Simulation summary

Task: estimate the DFT (r2SCAN) result for chalcopyrite GaAs0.5P0.5.
Answer: bulk modulus 80 GPa

Task: estimate the r²SCAN+rVV10 result for AgCdSb [F-43m].
Answer: permittivity at 633 nm (ε1) 17 and permittivity at 633 nm (ε2) 23

Q: What does r²SCAN+rVV10 give for C20H24N2O10 [P-1]?
A: The mean Bader basin volume (C) is 8.6 Å³, the mean Bader basin volume (H) is 4.0 Å³, the mean Bader basin volume (O) is 17.1 Å³ and the mean Bader basin volume (N) is 10.4 Å³.

Q: What does DFT (r2SCAN) give for the 237Np Mössbauer effect in K2Np3O8(SeO3)2 [P-1]?
A: The mean isomer shift against NpAl2 is -48 mm/s.